Simulation summary

Within Tersoff (force field), hexagonal Ge3Si [P-6m2, no. 187] (+1% axial strain in the [0001] direction) is found to have a min. optical phonon freq. at Γ (imag. as negative) of 77.02 cm⁻¹.

Within rev-vdW-DF2, hexagonal InBN2 [P-62m, no. 189] is found to have a conduction-band effective mass of 0.27 m_e.